Compound & Symmetry & Case & Theory & Remark & Result \\
\hline
two-layer pseudowollastonite (calcium metasilicate) & C2/c, no. 15 & (001) in-plane biaxial strain of -1% & r²SCAN & - & elastic strain energy 1.011 meV/atom; mean in-plane normal stress in the tension-positive convention -1.241 GPa \\
Mg2In3GaO8 & R-3m & -3.6% biaxial strain in the (11-20) plane, other dimensions held & r²SCAN & - & elastic strain energy 38.00 meV/atom; mean in-plane normal stress in the tension-positive convention -14.90 GPa \\
zinc-blende beryllium oxide & - & (001) in-plane biaxial strain of -3% & WC & - & elastic strain energy 14.99 meV/atom; mean in-plane normal stress in the tension-positive convention -11.91 GPa \\
calcium stannate (CaSnO3) & R-3, no. 148 & (0001) in-plane biaxial strain of +1% & PET-OMAD-S (machine-learned potential) & - & elastic strain energy 2.284 meV/atom; mean in-plane normal stress in the tension-positive convention 2.742 GPa \\
LuInSe2 & R3m & -0.5% biaxial strain in the (0001) plane & PBEsol & - & elastic strain energy 0.325 meV/atom; mean in-plane normal stress in the tension-positive convention -0.398 GPa \\
Ga2NAs & P-4m2, no. 115 & applied [110]–[001] shear of +4.5% & r²SCAN & - & elastic strain energy 7.795 meV/atom; shear stress τ 3.407 GPa \\
indium aluminum antimonide InAlSb2 & P-4m2, no. 115 & +1.6% biaxial strain in (001), no Poisson relaxation & LAK & - & elastic strain energy 5.403 meV/atom; mean in-plane normal stress in the tension-positive convention 1.578 GPa \\
intermetallic NiCu3In2 & P-3m1, no. 164 & (10-10) in-plane biaxial strain of +2.4% & PBEsol & doubtful & elastic strain energy 6.929 meV/atom \\
Ga2NSb & Pmc21, no. 26 & [100] axis strained uniaxially by +2.4% & PET-OMat-S (machine-learned potential) & - & elastic strain energy 1.632 meV/atom; uniaxial tensile stress (negative in compression) 1.142 GPa \\
InAlSe2Te & Cm, no. 8 & +1.6% biaxial strain in (001), no Poisson relaxation & r²SCAN+rVV10 & - & elastic strain energy 5.313 meV/atom; mean in-plane normal stress in the tension-positive convention 1.972 GPa \\
rock-salt CdS & Fm-3m & +4.5% uniaxial strain along [001], other dimensions held & mBEEF & - & elastic strain energy 11.71 meV/atom; uniaxial tensile stress (negative in compression) 4.047 GPa \\
Pb3Sn2S2Se3 & R3m & -0.5% biaxial strain in the (11-20) plane & r²SCAN & - & elastic strain energy 0.271 meV/atom; mean in-plane normal stress in the tension-positive convention -0.072 GPa \\
L10 iron platinum & - & [100] axis strained uniaxially by +3% & optB88-vdW & doubtful & elastic strain energy 10.26 meV/atom \\
La4Se3SCl4 & Pm, no. 6 & (001) in-plane biaxial strain of +1.2% & PBEsol & - & elastic strain energy 2.544 meV/atom; mean in-plane normal stress in the tension-positive convention 1.396 GPa \\
InGaPSb & Pmm2, no. 25 & [100] axis strained uniaxially by +3% & vdW-DF2 & - & elastic strain energy 4.054 meV/atom; uniaxial tensile stress (negative in compression) 1.382 GPa \\
rubidium platinum selenide Rb2PtSe2 & Immm, no. 71 & (100) in-plane biaxial strain of +1.2% & PET-OMat-S (machine-learned potential) & - & elastic strain energy 1.339 meV/atom; mean in-plane normal stress in the tension-positive convention 0.564 GPa \\